[PBEsol ΔSCF on r2SCAN+rVV10 geometries] clean CoSi2(111) with the surface stacking sequence Si/Co/Si, surface Si atom (bonded to 2 Co and Si, and to C of the adsorbate; 0.1 Å above the adsorbate-free surface's top heavy atom) beside reacted CF (split into C (on Si) and F (on Si)), areal coverage of 0.91 per square nanometer (remark: its lab check passed, but had no case like this; other products may be lower): binding energy Eb of the silicon 2p3/2 level with respect to the Fermi energy after calibration to one experimental line = 99.37 eV, Si 2p3/2 binding energy shift relative to the substrate peak = -0.21 eV
[PBEsol ΔSCF on r2SCAN+rVV10 geometries] dried amorphous SiO2, with strained, exposed Si and 1.4 free OH per nm², surface Si atom (bonded to 3 O, and to N of the adsorbate; 1.4 Å below the adsorbate-free surface's top heavy atom) beside reacted ZrCp(NMe2)3 (split into C9H17N2Zr (on O) and C2H6N (on Si)), coverage 0.69 per nm² (remark: its lab check passed, but had no case like this; one small patch, and a learned potential made the glass; the surface is metastable, as it has a lower form; other products may be lower): Si 2p3/2 binding energy (referenced to the vacuum level of the adsorbate-free surface, calibrated to one measured line) = 107.91 eV, Si 2p3/2 binding energy shift relative to the substrate peak = -0.66 eV
[HSE06 ΔSCF on r2SCAN+rVV10 geometries] Si(100)-(2×1), with one H on each dimer atom, surface Si atom (bonded to 3 Si, and to O of the adsorbate; level with the adsorbate-free surface's top heavy atom) beside reacted acetylacetone (enol) (turned into C5H9O2 (with H from the slab, on Si)), coverage 0.85 per nm² (remark: other products may be lower): Si 2p3/2 binding energy (referenced to the vacuum level of the adsorbate-free surface, calibrated to one measured line) = 104.81 eV, Si 2p3/2 binding energy shift relative to the substrate peak = 0.90 eV
[PBEsol ΔSCF on r2SCAN+rVV10 geometries] bare C54-TiSi2(001), surface Si atom (bonded to 2 Si and 4 Ti, and to C of the adsorbate; 0.1 Å above the adsorbate-free surface's top heavy atom; one of 2 alike) beside intact adsorbed hexafluorobutadiene, coverage 0.64 per nm² (remark: its lab check passed, but had no case like this; the thin slab distorts; the surface is metastable, as it has a lower form; at best metastable, as a reacted form is lower): binding energy Eb of the silicon 2p3/2 level with respect to the Fermi energy after calibration to one experimental line = 99.59 eV, Si 2p3/2 binding energy shift relative to the substrate peak = 0.43 eV
[RPBE ΔSCF on r2SCAN+rVV10 geometries] pristine Ir(111), Si atom (in C4H13NSi2; bonded to N and 2 C, and to Ir of the surface; one of 2 alike) of reacted SiMe3(NHSiMe3) (split into C4H13NSi2 (on Ir) and 2 × CH3 (on Ir)), areal coverage of 0.98 per square nanometer (remark: its lab check passed, but had no case like this; other products may be lower): binding energy Eb of the silicon 2p3/2 level with respect to the Fermi energy after calibration to one experimental line = 100.30 eV
[PBEsol ΔSCF on r2SCAN+rVV10 geometries] NiSi(010) (clean surface, Pnma indexing, b = shortest axis), surface Si atom (bonded to 4 Ni and Si, and to N of the adsorbate; 0.2 Å above the adsorbate-free surface's top heavy atom; one of 2 alike) beside reacted N2H4 (split into 2 × NH2 (on Si)), areal coverage of 0.89 per square nanometer (remark: its lab check passed, but had no case like this; the thin slab distorts; the surface is metastable, as it has a lower form; other products may be lower): binding energy Eb of the silicon 2p3/2 level with respect to the Fermi energy after calibration to one experimental line = 99.74 eV, Si 2p3/2 binding energy shift relative to the substrate peak = -0.02 eV
[r2SCAN ΔSCF on r2SCAN+rVV10 geometries] amorphous Si3N4 slab terminated by NH2 (4.3 nm⁻²) and NH (4.3 nm⁻²), surface Si atom (bonded to 3 N, and to O of the adsorbate; 2.2 Å below the adsorbate-free surface's top heavy atom) beside reacted butanal (inserted into a surface Si-N bond), areal coverage of 0.86 per square nanometer (remark: its lab check passed, but had no case like this; one small patch, and a learned potential made the glass; the surface is metastable, as it has a lower form; other products may be lower): Si 2p3/2 binding energy (referenced to the vacuum level of the adsorbate-free surface, calibrated to one measured line) = 105.22 eV, Si 2p3/2 binding energy shift relative to the substrate peak = -0.02 eV, initial-state contribution to the Si 2p3/2 core-level shift relative to the substrate peak = -0.18 eV, Si 2p3/2 XPS shift due to final-state effects, measured from the substrate's own peak = 0.16 eV
[HSE06 ΔSCF on r2SCAN+rVV10 geometries] bare monoclinic HfO2(-111), Si atom (in F3Si; bonded to 3 F, and to O of the surface) of reacted SiF4 (split into F3Si (on Hf and O) and F (on Hf)), coverage 0.76 per nm² (remark: its lab check passed, but had no case like this; other products may be lower): Si 2p3/2 binding energy (referenced to the vacuum level of the adsorbate-free surface, calibrated to one measured line) = 109.80 eV